First-principles data

## Sn4Si3C [P3m1]
r²SCAN results
electronic density of states near the Fermi level (within about 0.2 eV): 0.073 states/eV per atom

## ScNbGa₂Sb₂ [No. 38]
GGA-PBEsol results
electronic density of states near the Fermi level (within about 0.2 eV): 0.356 states/eV per atom

## InBP2 [R3m], +2% biaxial strain in the (0001) plane, other dimensions held
LDA results
electronic density of states near the Fermi level (within about 0.2 eV): 0.053 states/eV per atom
strain energy: 7.253 meV atom⁻¹
average of the two in-plane principal stresses (tension taken as positive): 3.342 GPa

## Sr2TiNbO6 [Fm-3m], +1.5% uniaxial strain along [110], other dimensions held
GGA-PBEsol results
electronic density of states near the Fermi level (within about 0.2 eV): 0.208 states/eV per atom
strain energy: 2.583 meV atom⁻¹
uniaxial stress σ (positive in tension): 4.550 GPa